Simulation summary

Calculations on an O vacancy near the interface of monoclinic HfO2(001) on amorphous SiO2 (4.8 Å into the amorphous SiO2 from interface 1, at a site bonded to 2 Si) with HSE (remark: one site in one model; a metastable level; this method missed its lab check) yield an ε_opt(+2→+1) above the m-HfO2 VBM of 4.54 eV, a reorganization energy in the final charge state, q = +2 → +1 of 2.72 eV and a mass-weighted distortion ΔQ (+2/+1) of 10.5 amu^½ Å.